Calculated properties

formula, method, remark, surface exchange barrier [eV]
isolated Co adatom on Ta(110) with 25% Pt in the top layer, r2SCAN+rVV10, not checked against measurements; the added element's arrangement is assumed, 0.991